monoclinic Sr2Hf3S8 (C2/m, #12) by GGA-PBEsol → ΔEf -1.8 eV/atom